Computed values

compound  symmetry  system  method  remark  result
AlAs (aluminum arsenide)  F-43m  one-dimensional strain normal to (111), laterally clamped  r²SCAN  -  Al-As bond length (most elongated bond of this type) under a tensile strain of 15% 2.809 angstrom; Al-As bond length (most elongated bond of this type) under a tensile strain of 16.5% 2.867 angstrom; Al-As bond length (most elongated bond of this type) under a tensile strain of 18% 2.925 angstrom; Al-As bond length (most elongated bond of this type) under a tensile strain of 21% 3.065 angstrom
amorphous In-Ga-Zn oxide (In:Ga:Zn = 4:1:1)  -  In atom (bonded to 5 O; 3.99 Å from the defect) at an O vacancy (charge 0; the missing O was bonded to 4 In; nearest metals In at 1.9 Å, In at 2.2 Å, In at 2.3 Å, In at 2.7 Å and In at 3.9 Å)  HSE06 on r²SCAN geometries  such values missed their lab check, which had only other elements; a learned potential made the glass  ¹¹⁵In NQCC (C_Q) 262 MHz
the aqueous cleavage of the Sn-O bond of Sn(OH)F2-OSn(OH)3 (a cluster model of SnO2) by HF with H3O⁺  -  3 further explicit waters, etchant at 1 mol/L, its parts already together, a path on which the metal first binds the new group  ωB97M-V/SMD//B3LYP-D4  this method missed its lab check; the change with temperature is unreliable; the metal has fewer neighbors than in many solids, so may react far more easily than its film; the metal may hold too few waters; ωB97M-V's barriers on metals are below measured ones; forms with a further bridge, which can be much lower, were left out  Gibbs free energy barrier at 80 °C (largest rise from the reactants or any preceding minimum) 67.0 kJ/mol; log10 of the Eyring rate constant per bond (s⁻¹) at 80 °C and 1 M preassociated etchant 3.0
aqueous [Cd(H3SiO4)2(H2O)4]  -  octahedral, singlet, ligand bound by 2 O, protonated at O ×6; ligand, in any protonation state: silicate  B3LYP-D4/C-PCM with no outer waters  -  minimum bond distance r(Cd–O_lig) 2.210 angstrom; longest Cd–O ligand donor-atom distance 2.273 angstrom; shortest Cd–O_w bond distance 2.371 angstrom; length of the longest cadmium–water bond 2.525 angstrom
SiHCl₂ on Si-terminated Mo₃Si(110) with 17.7 Mo atoms per nm² preadsorbed  -  1.35 nm² of surface per periodic cell  rev-vdW-DF2  an adsorbed state may be short-lived  net QTAIM charge on the adsorbate -0.57 e; work function change upon adsorption, ΔΦ 0.04 eV; highest unscaled harmonic adsorbate frequency ω_max 2088 cm^-1
attack by H₂O₂, with retention of its O–O bond, that ruptures the Sn–O bond of a Sn(OH)₂F-OSn(OH)₃ cluster representing SnO₂ in aqueous medium  -  pathway with the entering group first bound to the metal, at 1 M etchant with 3 more explicit waters  PBE0-D3(BJ)/SMD//B3LYP-D4  this method missed its lab check; the metal has fewer neighbors than in many solids, so may react far more easily than its film; the metal may hold too few waters; ωB97M-V's barriers on metals are below measured ones; forms with a further bridge, which can be much lower, were left out  Gibbs free energy barrier at 25 °C (largest rise from the reactants or any preceding minimum) 44.8 kJ/mol; decadic logarithm of the Eyring–Polanyi rate per bond in s⁻¹ at 25 °C with etchant at 1 mol dm⁻³ 4.9
Ti substituting for Al at the Σ3 (111)[1-10] symmetric tilt grain boundary in CsCl-type RuAl  -  3.24 solute atoms/nm²  r²SCAN  the solute's site lies off the boundary plane  shortest Ti–Ru interatomic distance 2.55 angstrom; shortest Ti–Al interatomic distance 3.01 angstrom; Bader partial charge on the Ti solute 1.45 e; additional expansion perpendicular to the boundary plane vs. the clean boundary 0.04 angstrom
interstitial hydrogen near the interfaces of a ZrO₂/SiO₂ bilayer dielectric on Si(001)  -  2.0 Å into the amorphous ZrO2 from interface 3, the second interface of SiO2 with ZrO2, bonded to 1 O at charge +1, bonded to 2 Zr at charge -1, Fermi level at the VBM of Si, against H2 molecules  r²SCAN  one site in one model; not checked against measurements  defect formation energy in charge state +1 0.19 eV
aqueous cleavage of the Al-O bond of Al(OH)2(H2O)-OSi(OH)3 (a cluster model of a silicate of Al) by water (helped by NH3)  -  reactants plus 3 explicit H2O, etchant conc. 1 M, hydrolysis route  ωB97M-V/SMD//B3LYP-D4  this method missed its lab check; the metal has fewer neighbors than in many solids, so may react far more easily than its film; the metal may hold too few waters; ωB97M-V's barriers on metals are below measured ones; forms with a further bridge, which can be much lower, were left out  Gibbs free energy barrier at 25 °C (largest rise from the reactants or any preceding minimum) 69.9 kJ/mol; decadic logarithm of the Eyring–Polanyi rate per bond in s⁻¹ at 25 °C with etchant at 1 mol dm⁻³ 0.6
ordered Ga₀.₂₅Al₀.₇₅P  P-43m  Liᵢ, ordered alloy, at the chemical-potential limit that minimizes the defect formation energy, μ_Li = -0.9 eV referenced to the element  r²SCAN with HSE06 band edges  a lower state may be missing; not checked against measurements  formation energy (charge +1, Fermi level at VBM) -0.79 eV; defect formation energy at mid-gap 0.37 eV
Mo₂C (molybdenum carbide)  Pbcn  cleavage along the (001) plane, ζ-Fe₂N type, a < c < b, cut through an atomic plane with its atoms shared between the two faces, both faces C-terminated  RPBE on rescaled r²SCAN geometries  not checked against measurements  work of cleavage into two relaxed (1×1) surfaces 5.83 J m⁻²
adsorbate-free Ru(0001)  -  band of the bend of CH bonded to two C and Ru (mixed with the C-C stretch of CH bonded to two C and Ru; the 3rd highest in wavenumber of 7 such; one mode per cell) at the reacting site after the step C5H5* → C5H4* + H* (earlier: Cp is adsorbed alone), cell covering 1.0 square nanometres  r²SCAN+rVV10  such values missed their lab check in r2SCAN+rVV10; the product may have lower forms  vibrational frequency in the harmonic approximation 1059 cm^-1
SrF2(111)  -  top Sr atom (originally bonded to 7 F) carrying 2 CO, 1.29 nm² cell  r²SCAN+rVV10  a state may be metastable  Sr Bader charge 1.72 e; total Bader charge on the ligands -0.02 e; outward displacement of the Sr atom 0.58 angstrom; smallest bond length linking the strontium atom to the surface 2.42 angstrom; residual coordination number of the Sr atom to the surface 7
amorphous In-Zn oxide (In:Zn = 1:1)  -  In atom (bonded to 6 O; to 5 O without the defect; 2.68 Å from the defect) (the lower in coupling of 2 such) at interstitial H (charge -1; as a hydroxyl; nearest metals Zn at 2.6 Å, Zn at 2.6 Å, In at 2.7 Å, In at 2.7 Å and Zn at 3.0 Å)  HSE06 on r²SCAN geometries  such values missed their lab check, which had only other elements; a learned potential made the glass; it may ionize in a larger cell; metals trap two of the electrons, and in HSE06 such forms are almost never as stable as charge +1; includes a lasting rearrangement of the glass  ¹¹⁵In NQCC (C_Q) -180 MHz
extra iron atom in fluorosilicate glass (SiOF) with F content of 7%  -  charge state +1, averaged over cells  r²SCAN  not checked against measurements; the glass is a bond-switching model  diffusion barrier for 10 Å of travel starting at the global-minimum site 0.57 eV
rutile TiO2  P42/mnm  Hg on Ti's site, net spin 0 μB at charge +2 and 1 μB at charge +1  HSE06  one charge is never the lowest (negative U); depends on the cell's size; the host also self-traps holes; such energies were too low in their lab check  vertical valence-band-to-defect transition energy, initial charge +2 1.98 eV